With r2SCAN meta-GGA, we obtain for HfMoTc(011) (Imma) a specific surface energy of 2.93 J m⁻². Calculations on K3Ca2Cl7(001) (I4/mmm) with r²SCAN+rVV10 yield a specific surface energy of 0.21 J m⁻². Calculations on A15 Nb3Rh(210) with r²SCAN+rVV10 yield a specific surface energy of 2.97 J m⁻². Calculations on the (111) surface of ZnAl2GeN4 (I-42m) with r²SCAN+rVV10 (remark: may be polar) yield a specific surface energy of 2.91 J m⁻². Calculations on ZnSnBiAs(11-23) (R3m) with r²SCAN+rVV10 yield a specific surface energy of 0.50 J m⁻². Calculations on the (0001) surface of K3Ta3O6(BO3)2 (P-62m) with r2SCAN meta-GGA yield a specific surface energy of 0.80 J m⁻². With r2SCAN meta-GGA, we obtain for the (100) surface of CuGaO2 (Pna21) a specific surface energy of 0.82 J m⁻². With r2SCAN meta-GGA, we obtain for the (100) surface of MnIrO4 (Cmmm) a specific surface energy of 1.05 J m⁻².